First-principles data

HSE06 gives a film with its surfaces parallel to the (10-10) planes of zinc telluride (about 11 Å thick, with Se for the outermost Te) a CBM depth below vacuum of 3.41 eV.
PBEsol+D3 predicts that a two-dimensional crystal of monoclinic BiSb3Se4Te2 (space group Pm) (2 layers) has a CBM depth below vacuum of 4.73 eV.
PW91 gives the (100) surface of Ga3P2As (space group I-4m2) (5.8 Å film) a CBM depth below vacuum of 4.93 eV.
HSE06@PBE gives a sheet of Ga2TeS (remark: doubtful) a CBM depth below vacuum of 4.27 eV.
PBE+D4 gives a sheet of BiAlS3 (space group P3m1) (1 layer) (remark: doubtful) a CBM depth below vacuum of 3.64 eV.
RPBE predicts that trigonal Cd3SSe2 (11-20) (space group P-3m1) (3.9 Å film) has a CBM depth below vacuum of 3.91 eV.
GGA-PBE gives a two-dimensional crystal of hafnium zirconium selenide (HfZrSe4) a CBM depth below vacuum of 5.08 eV.
PBE+D4 gives tetragonal sodium carbide (110) (space group I41/acd) (12.0 Å film) a CBM depth below vacuum of 1.65 eV.
r²SCAN predicts that tetragonal Cd2SSe (100) (space group P4/nmm) (8.0 Å film) has a CBM depth below vacuum of 4.48 eV.
LDA predicts that a two-dimensional crystal of trigonal PbBrI (space group P3m1) (4 layers) (remark: doubtful) has a CBM depth below vacuum of 4.97 eV.
PBE+D3(BJ) predicts that a sheet of 1T-SnSe2 (space group P-3m1) (2 layers) has a CBM depth below vacuum of 5.29 eV. When SnSe2 (P-3m1) is measured, the electron affinity is 5.18 eV (n-type).
rVV10 gives a two-dimensional crystal of molysite (ferric chloride) (1 layer) (remark: not the ground state) a CBM depth below vacuum of 6.88 eV.
GGA-PBE predicts that rhombohedral Sn2SeTe (11-20) (space group R-3m) (4.3 Å film) has a CBM depth below vacuum of 3.70 eV.
GGA-PBE predicts that the (11-20) surface of CdZnTe2 (space group R3m) (4.5 Å film) has a CBM depth below vacuum of 3.34 eV.
PBE0@PBE predicts that the (100) face of monoclinic indium aluminum oxide (InAlO3) (space group C2/m) (12.6 Å film) has a CBM depth below vacuum of 3.39 eV.
PW91 gives orthorhombic AlBN2 (010) (space group Pmc21) (15.0 Å film) a CBM depth below vacuum of 3.21 eV.
r2SCAN+D3(BJ)-ATM gives the (100) surface of α-MgH2 (space group P42/mnm) (6.7 Å film) a CBM depth below vacuum of 2.39 eV.
PBE+D3 predicts that the (010) face of orthorhombic indium aluminum nitride (InAlN2) (space group Pna21) (10.0 Å film) has a CBM depth below vacuum of 4.21 eV.
HSE06@PBE gives wurtzite indium phosphide (10-10) (7.1 Å film) a CBM depth below vacuum of 3.59 eV. Experiment gives InP (zincblende, F-43m) an electron affinity of 4.5 eV (298 K).
GGA-PBE gives monoclinic Si5C3Ge2 (100) (space group C2) (11.4 Å film) a CBM depth below vacuum of 4.21 eV.
r²SCAN predicts that the (0001) surface of α-quartz SiO2 (space group P3221) (12.7 Å film) has a CBM depth below vacuum of 4.19 eV. As measured, SiO2 (phase not stated) has an electron affinity of 0.9 eV.
GGA-PBE gives the (010) surface of Bi3SbSe2Te4 (space group Cm) (6.4 Å film) a CBM depth below vacuum of 4.12 eV.
GGA-PBEsol predicts that the (110) face of tetragonal magnesium zinc oxide (MgZnO2) (space group P4/mmm) (8.4 Å film) has a CBM depth below vacuum of 2.96 eV.
r2SCAN+rVV10 predicts that a two-dimensional crystal of rhombohedral SnSb2Te4 (space group R-3m) (1 layer) has a CBM depth below vacuum of 4.21 eV.
PBE0@PBE predicts that a two-dimensional crystal of monoclinic GaAsP2 (space group Cm) (1 layer) (remark: doubtful) has a CBM depth below vacuum of 4.54 eV.
HSE06 predicts that a two-dimensional crystal of Sc4Se3Te3 has a CBM depth below vacuum of 4.51 eV.
r²SCAN predicts that the (100) face of tetragonal magnesium tantalum niobium oxide (MgTaNbO6) (space group P-421m) (9.5 Å film) has a CBM depth below vacuum of 5.00 eV.
LDA predicts that a two-dimensional crystal of rhombohedral BiSbSeTe2 (space group R3m) (1 layer) (remark: doubtful) has a CBM depth below vacuum of 4.63 eV.
GGA-PBEsol predicts that neutral tin on the selenium site (next to 1 Ge and 2 Sn) in a sheet of Sn2GeSe6 (27-atom cell) (remark: doubtful) has a CBM depth below vacuum of 4.86 eV.
revPBE gives a sheet of W3S5Te (space group Cm) (1 layer) (remark: doubtful) a CBM depth below vacuum of 3.12 eV.
r2SCAN+D3(BJ)-ATM predicts that trigonal Zn4S3Se (11-20) (space group P3m1) (9.6 Å film) has a CBM depth below vacuum of 3.32 eV.
GGA-PBEsol gives monoclinic TiGe2O6 (001) (space group C2) (11.6 Å film) a CBM depth below vacuum of 4.80 eV.